Computed values

## amorphous Ga-Zn oxide (Ga:Zn = 5:1), O atom (bonded to 2 Ga and 1 Zn; 3.02 Å from the defect) at an O vacancy (charge +2; the missing O was bonded to 3 Ga; nearest metals Ga at 1.5 Å, Ga at 2.0 Å, Ga at 2.8 Å, Ga at 3.0 Å and Ga at 3.4 Å)
HSE06 on r2SCAN geometries results
remark: such values missed their lab check; a learned potential made the glass
quadrupole coupling C_Q of ¹⁷O: 5.09 MHz

## a bilayer of HfSSe (Se-Hf-S from the bottom) on HfS2 in AbC CbA stacking, sites lettered from the bottom, anions in capitals, strained to a common lattice
HSE06-D3(BJ) on r2SCAN+rVV10 geometries results
remark: not checked against measurements
electrostatic potential step (vacuum above minus below): 34.2 mV

## V_O defect in amorphous In-Ga-Zn oxide, In/Ga/Zn = 2/3/1, mean over 5 sites with 2 In + 1 Ga + 1 Zn around the O site, Fermi level at the conduction band minimum, against ½O2
HSE06 results
remark: a learned potential made the glass; not checked against measurements
formation energy (charge +2): 2.89 eV

## bare Cu(111), surface Cu atom (bonded to 9 Cu, and to W of the adsorbate; level with the adsorbate-free surface's top heavy atom; one of 2 alike) beside the adsorbed product of the step W(CO)6 → W(CO)5* + CO*, coverage 1.14 per nm²
RPBE ΔSCF on r2SCAN+rVV10 geometries results
remark: its lab check passed, but had no case like this; the product may have lower forms
core-level Cu 2p3/2 binding energy (from the Fermi level, calibrated to one measured line): 932.76 eV
core-level Cu 2p3/2 binding-energy shift (relative to the substrate's own line): -0.05 eV

## amorphous oxide of In and Zn in the atomic ratio 1:5, O atom (neighbours Zn at 1.98 Å (which has 4 O), Zn at 2.01 Å (4 O), Zn at 2.02 Å (4 O), Zn at 2.14 Å (4 O), Zn at 2.24 Å (4 O); 2.37 Å from the defect) at an O vacancy (charge +2; the missing O was bonded to 4 Zn; nearest metals Zn at 1.7 Å, Zn at 2.4 Å, Zn at 2.7 Å, Zn at 2.9 Å and In at 3.1 Å), convolved with a 1 eV broadening function, energies calibrated on the observed peak of ZnO
r2SCAN with half a core hole results
remark: not checked against measurements; a learned potential made the glass; includes a lasting rearrangement of the glass
peak cross-section of the O K-edge absorption (1st of 2 peaks): 1.27 Mb
peak cross-section of the O K-edge absorption (2nd of 2 peaks): 0.55 Mb

## tetragonal strontium titanate, Mg-F pair (Mg_Ti–F_O), charge state -1, at the O site coordinated by 2 Ti (1.96 Å) and 4 Sr (2.76 Å)
r2SCAN results
remark: such values missed their lab check, which had only other elements
initial-state Sr 3d binding-energy shift from the perfect crystal (mean over 2 atoms 2.9 Å from the defect's centre): 0.13 eV
initial-state Sr 3d binding-energy shift from the perfect crystal (one atom 3.0 Å from the defect's centre, the lower in value of 2 sorts there): -0.01 eV
initial-state Sr 3d binding-energy shift from the perfect crystal (one atom 3.0 Å from the defect's centre, the higher in value of 2 sorts there): 0.05 eV
initial-state Ti 2p binding-energy shift from the perfect crystal (one atom 3.1 Å from the defect's centre): -0.15 eV
initial-state Ti 2p binding-energy shift from the perfect crystal (one atom 3.9 Å from the defect's centre): -0.28 eV
initial-state Ti 2p binding-energy shift from the perfect crystal (one atom 4.0 Å from the defect's centre): -0.27 eV

## an O vacancy near the interface of SiO2 on the polar faces of Al0.25Ga0.75N, 2.7 Å into the amorphous SiO2 from interface 2, the N face, (000-1), of Al0.25Ga0.75N against SiO2, at a site bonded to 2 Si
HSE06 results
remark: one site in one model; one charge is only metastable; includes a wider rearrangement of the stack; not converged with the cell's size; this method missed its lab check
transition level above valence band of Al0.25Ga0.75N (+2/+1): 4.35 eV
transition level below conduction band of Al0.25Ga0.75N (+2/+1): -0.63 eV
transition level above valence band of amorphous SiO2 (+2/+1): 5.20 eV
transition level below conduction band of amorphous SiO2 (+2/+1): 2.27 eV

## one argon atom introduced into the amorphous Ta2N structure, in one cell, at the highest saddle of the easiest endless path, with nearby atoms Ta 2.38, Ta 2.41, Ta 2.42, N 2.52, Ta 2.56, N 2.58, N 2.73 Å away, without zero-point energy
PBEsol on rescaled r2SCAN geometries results
remark: not checked against measurements; the glass itself settled at a site, which makes this unsure; the chain of hops may not join up in DFT; for H in metallic glasses such barriers are mostly above the measured ones; a learned potential made the glass
activation energy of diffusion: 5.30 eV

## amorphous oxide of Ga and Zn in the atomic ratio 1:2, O vacancy (charge +1; the missing O was bonded to 3 Ga and 1 Zn; nearest metals Ga at 1.7 Å, Ga at 1.9 Å, Ga at 2.3 Å, Zn at 2.4 Å and Ga at 3.1 Å)
HSE06 results
remark: not checked against measurements; a learned potential made the glass
energy relative to the mean of the two neighbouring charge states (positive if this form is never stable): 1.60 eV

## gas-phase ligand exchange PtH(CH3)2Cp + AlH3 → PtH2(CH3)Cp + AlH2(CH3)
ωB97M-V//ωB97X-D3(BJ) results
remark: not checked against measurements
reaction enthalpy at 298 K: -67.1 kJ/mol
Gibbs energy of reaction at 100 °C and 1 bar: -75.0 kJ/mol
Gibbs energy of reaction at 200 °C and 1 bar: -77.0 kJ/mol
Gibbs energy of reaction at 300 °C and 1 bar: -79.0 kJ/mol
Gibbs energy of reaction at 400 °C and 1 bar: -81.1 kJ/mol

## GaF3(01-12) at its fivefold site, reaction Ga(CF3COO)2* + F* → Ga vacancy + GaF(CF3COO)2(g) at a top Ga atom (originally bonded to 5 F), 2.01 nm² cell
HSE06-D3(BJ)//r2SCAN+rVV10 results
remark: not checked against measurements; a state may be metastable
desorption energy of the etch product: 4.73 eV

## amorphous In-Ga-Zn oxide (In:Ga:Zn = 4:1:1), 102 O atoms, defect-free, quenched sample 6
r2SCAN results
remark: not checked against measurements; a learned potential made the glass
mean initial-state O 1s binding-energy shift (of the 13 bonded to 2 In and 1 Ga, relative to the mean of all): -0.11 eV
mean initial-state O 1s binding-energy shift (of the 5 bonded to 2 In, 1 Ga and 1 Zn, relative to the mean of all): 0.21 eV
mean initial-state O 1s binding-energy shift (of the 4 bonded to 2 In and 1 Zn, relative to the mean of all): -0.40 eV
mean initial-state O 1s binding-energy shift (of the 12 bonded to 3 In, relative to the mean of all): -0.43 eV
mean initial-state O 1s binding-energy shift (of the 11 bonded to 3 In and 1 Ga, relative to the mean of all): 0.26 eV
mean initial-state O 1s binding-energy shift (of the 16 bonded to 3 In and 1 Zn, relative to the mean of all): 0.09 eV

## interstitial H in amorphous In-Ga-Zn oxide (In:Ga:Zn = 3:1:1), 168-atom sample no. 2, Fermi level at the conduction band minimum, against ½H2
DD-PBE0 results
remark: a learned potential made the glass; not checked against measurements
formation energy at the most stable site (charge -1, counting only the hydride at -1): 0.47 eV

## structurally amorphous Ir45Ta30N25, melt-quench model, fixed atomic positions
PBEsol + Kubo-Greenwood results
remark: the same calculation in r2SCAN missed its lab check on glasses; a learned potential made the glass
residual resistivity: 232 μΩ cm

## reaction AlClF* → AlCl* + F* on Al-terminated D023-ZrAl3(110)
harmonic transition-state theory on optB88-vdW//rev-vdW-DF2 results
remark: the same calculation in rev-vdW-DF2 missed its lab check on barriers
log10 of the forward rate constant in s⁻¹ (200 °C): 7.5
log10 of the forward rate constant in s⁻¹ (300 °C): 8.5
log10 of the forward rate constant in s⁻¹ (400 °C): 9.2
log10 of the backward rate constant in s⁻¹ (300 °C, per site at unit coverages): 10.9

## bare a-Al2O3, one impact of a neutral 25 eV Ar atom, θ = 0°, aim point 0.1 Å from the topmost Al, impact parameter 0.10 Å to an Al 0.5 Å below the top and 1.69 Å to an O at the top, T = 0 K
PBEsol on r2SCAN geometries results
remark: not checked against measurements; one trajectory, not a mean; a learned potential made the glass
lasting energy change (of the relaxed slab and whatever left it, at rest, over the untouched slab and the free projectile): 0.36 eV